DFT results

With r²SCAN, we obtain for Sc6NiSb2 (space group P-62m) a Drude plasma frequency of 2.25 eV, an rms electron group velocity at E_F of 2.55 ×10⁵ m/s, a ρ_0 × λ of 26.1 ×10⁻¹⁶ Ω m², a smallest principal plasma frequency of 1.53 eV, a largest principal plasma frequency of 3.24 eV and a ρλ product along the best axis of 13.3 ×10⁻¹⁶ Ω m². Calculations on Ag2AuF3 (space group C2/m) with r²SCAN yield a Drude plasma frequency of 1.50 eV, an rms electron group velocity at E_F of 2.53 ×10⁵ m/s, a ρ_0 × λ of 62.4 ×10⁻¹⁶ Ω m², a smallest principal plasma frequency of 0.57 eV, a largest principal plasma frequency of 2.34 eV and a ρλ product along the best axis of 27.7 ×10⁻¹⁶ Ω m². Calculations on ZrTi2In (space group P4/mmm) with r²SCAN yield a Drude plasma frequency of 2.36 eV, an rms electron group velocity at E_F of 2.38 ×10⁵ m/s, a ρ_0 × λ of 24.5 ×10⁻¹⁶ Ω m², a smallest principal plasma frequency of 2.04 eV, a largest principal plasma frequency of 2.50 eV and a ρλ product along the best axis of 22.0 ×10⁻¹⁶ Ω m². Calculations on InTi₂F₈ (space group Immm, no. 71) with r2SCAN+U yield a Drude plasma frequency of 1.09 eV, an rms electron group velocity at E_F of 2.17 ×10⁵ m/s, a ρ_0 × λ of 90.3 ×10⁻¹⁶ Ω m², a smallest principal plasma frequency of 0.09 eV, a largest principal plasma frequency of 1.87 eV and a ρλ product along the best axis of 30.4 ×10⁻¹⁶ Ω m². With r²SCAN, we obtain for La₄Ir₃Ga (space group Pmm2, no. 25) a Drude plasma frequency of 3.11 eV, an rms electron group velocity at E_F of 4.27 ×10⁵ m/s, a ρ_0 × λ of 23.2 ×10⁻¹⁶ Ω m², a smallest principal plasma frequency of 2.14 eV, a largest principal plasma frequency of 3.50 eV and a ρλ product along the best axis of 18.9 ×10⁻¹⁶ Ω m². Calculations on Au₄Be₃ (space group I4/mmm, no. 139) with r²SCAN yield a Drude plasma frequency of 7.09 eV, an rms electron group velocity at E_F of 11.1 ×10⁵ m/s, a ρ_0 × λ of 11.1 ×10⁻¹⁶ Ω m², a smallest principal plasma frequency of 4.59 eV, a largest principal plasma frequency of 8.06 eV and a ρλ product along the best axis of 8.73 ×10⁻¹⁶ Ω m². With r²SCAN, we obtain for CuPtAsS2 (space group Cmc21) a Drude plasma frequency of 0.57 eV, an rms electron group velocity at E_F of 2.52 ×10⁵ m/s, a ρ_0 × λ of 393 ×10⁻¹⁶ Ω m², a smallest principal plasma frequency of 0.48 eV, a largest principal plasma frequency of 0.65 eV and a ρλ product along the best axis of 312 ×10⁻¹⁶ Ω m². With r²SCAN, we obtain for MgAgZnAl₂ (space group I4mm, no. 107) a Drude plasma frequency of 7.14 eV, an rms electron group velocity at E_F of 9.65 ×10⁵ m/s, a ρ_0 × λ of 9.91 ×10⁻¹⁶ Ω m², a smallest principal plasma frequency of 5.84 eV, a largest principal plasma frequency of 7.70 eV and a ρλ product along the best axis of 8.85 ×10⁻¹⁶ Ω m². With r²SCAN, we obtain for CuZn6Ga (space group P4/mmm) a Drude plasma frequency of 9.60 eV, an rms electron group velocity at E_F of 13.1 ×10⁵ m/s, a ρ_0 × λ of 7.39 ×10⁻¹⁶ Ω m², a smallest principal plasma frequency of 9.05 eV, a largest principal plasma frequency of 9.85 eV and a ρλ product along the best axis of 7.02 ×10⁻¹⁶ Ω m². Calculations on Ba₂SnBiP (space group P2₁/m, no. 11) with r2SCAN+rVV10 yield a Drude plasma frequency of 0.46 eV, an rms electron group velocity at E_F of 2.53 ×10⁵ m/s, a ρ_0 × λ of 703 ×10⁻¹⁶ Ω m², a smallest principal plasma frequency of 0.29 eV, a largest principal plasma frequency of 0.63 eV and a ρλ product along the best axis of 417 ×10⁻¹⁶ Ω m². With r²SCAN, we obtain for Hf₂Zr (space group I4/mmm, no. 139) a Drude plasma frequency of 5.49 eV, an rms electron group velocity at E_F of 4.32 ×10⁵ m/s, a ρ_0 × λ of 7.57 ×10⁻¹⁶ Ω m², a smallest principal plasma frequency of 4.93 eV, a largest principal plasma frequency of 5.74 eV and a ρλ product along the best axis of 6.88 ×10⁻¹⁶ Ω m². Calculations on Sr₂AuIn₆ (space group P-3m1, no. 164) with r²SCAN yield a Drude plasma frequency of 4.83 eV, an rms electron group velocity at E_F of 7.18 ×10⁵ m/s, a ρ_0 × λ of 15.8 ×10⁻¹⁶ Ω m², a smallest principal plasma frequency of 4.51 eV, a largest principal plasma frequency of 4.98 eV and a ρλ product along the best axis of 15.0 ×10⁻¹⁶ Ω m².